crystal	symmetry	case	method	electronic density of states near the Fermi level (within about 0.2 eV) [states/eV per atom]
Nb2TaV2Al	C2/m	+1.5% shear strain between [001] and [010]	AM05	0.978